{"formula": "gaseous Mn(OH)", "case": "name: hydroxomanganese", "xc": "binary-encounter-Bethe (BEB) theory on G0W0 levels//ωB97X-D3(BJ)", "remark": "not checked against measurements", "electron-impact total ionization cross section (TICS) at 8 eV [Å²]": 0.0752, "electron-impact total ionization cross section (TICS) at 10 eV [Å²]": 0.406, "electron-impact total ionization cross section (TICS) at 12 eV [Å²]": 0.874, "electron-impact total ionization cross section (TICS) at 15 eV [Å²]": 1.72, "electron-impact total ionization cross section (TICS) at 20 eV [Å²]": 3.00, "electron-impact total ionization cross section (TICS) at 30 eV [Å²]": 4.60}
{"formula": "gaseous IrH(PF3)", "case": "name: hydrido(trifluorophosphine)iridium", "xc": "binary-encounter-Bethe (BEB) theory on G0W0 levels//ωB97X-D3(BJ)", "remark": "not checked against measurements", "electron-impact total ionization cross section (TICS) at 8 eV [Å²]": 0.0250, "electron-impact total ionization cross section (TICS) at 10 eV [Å²]": 0.676, "electron-impact total ionization cross section (TICS) at 12 eV [Å²]": 1.70, "electron-impact total ionization cross section (TICS) at 15 eV [Å²]": 3.23, "electron-impact total ionization cross section (TICS) at 20 eV [Å²]": 5.82, "electron-impact total ionization cross section (TICS) at 30 eV [Å²]": 9.80}